r2SCAN+rVV10 gives the Cs2CaSnI6(1 0 0) surface [P2_1/c] (differently terminated) a surface energy σ of 0.21 J/m2.